Computed values

Task: estimate the r2SCAN+D3(BJ) result for rhombohedral BiAlO3 (R3c, #161) (+6.75% shear strain between [1-100] and [11-20]).
Answer: static dielectric constant 52.1
In the lab, unstrained BiAlO3 (rhombohedral, R3c) shows a static permittivity of 94.2 (ceramic, 298 K).

Q: What does r2SCAN give for BaSr3Mg2As4 (Cm, #8) (-0.75% uniaxial strain along [001])?
A: The static dielectric constant is 14.6.

Q: What does r2SCAN+D4 give for MgZn3Se4 (P-43m)?
A: The static dielectric constant is 8.6.

Task: estimate the r2SCAN result for Na2ZrF6 (P-62m, #189).
Answer: static dielectric constant 9.6

Q: What does r2SCAN+D3(BJ) give for K2HfTeO6 (Fm-3m, #225)?
A: The static dielectric constant is 15.3.

Q: What does LDA+U give for NaBiTi2O6 (P4mm, #99) (remark: doubtful: it relaxed to a cell whose proportions differ from the given one's by over 8%)?
A: The static dielectric constant is 79.0.
Experimentally, Bi0.5Na0.5TiO3 (alloy, perovskite, rhombohedral, R3c) has a static permittivity of 705 (ceramic, 298 K, at 100 kHz, 95% dense, LCR meter).

Task: estimate the PBEsol result for AgPbTeF (P4/nmm, #129).
Answer: static dielectric constant 62.7

Task: estimate the PBEsol result for K2NaAuO (P4/mmm, #123) (remark: doubtful).
Answer: static dielectric constant 13.1

Q: What does PBEsol give for AgAlS2 (Pna21, #33) (at 2 GPa)?
A: The static dielectric constant is 8.2.

Task: estimate the PBEsol result for ZnGaAlS3O (P1, #1).
Answer: static dielectric constant 8.5

Task: estimate the PBEsol result for K2CdSiS4 (I-42m).
Answer: static dielectric constant 8.7

Q: What does PBEsol give for GaAl2B2N5 (Cm, #8)?
A: The static dielectric constant is 10.8.

Task: estimate the r2SCAN result for Mg2Cd2Zn2Se3S3 (P1, #1).
Answer: static dielectric constant 8.3

Task: estimate the r2SCAN result for MgLa2ZrO6 (C2/m, #12).
Answer: static dielectric constant 35.2

Task: estimate the PBEsol result for Ba2S3 (Cmc21).
Answer: static dielectric constant 18.8

Task: estimate the PBEsol result for ScSeF (P63/mmc, #194) (remark: doubtful).
Answer: static dielectric constant 41.4

Q: What does PBEsol give for AgCuAl2S4 (I-42m, #121) (remark: doubtful)?
A: The static dielectric constant is 8.7.

Task: estimate the PBEsol result for Li2KInCl6 (R-3, #148).
Answer: static dielectric constant 6.8

Task: estimate the PBEsol result for RbNaSc2S4 (P-6m2).
Answer: static dielectric constant 14.9

Q: What does PBEsol give for LaThN2I (P21/m, #11)?
A: The static dielectric constant is 16.6.

Q: What does r2SCAN give for BNbO4 (F-43m)?
A: The static dielectric constant is 5.5.

Q: What does r2SCAN give for RbKScF5 (Pmmm, #47)?
A: The static dielectric constant is 9.5.

Task: estimate the PBEsol result for KSnF3 (P21/m, #11).
Answer: static dielectric constant 10.3

Task: estimate the r2SCAN result for ZnAl4As4S (R3m).
Answer: static dielectric constant 10.2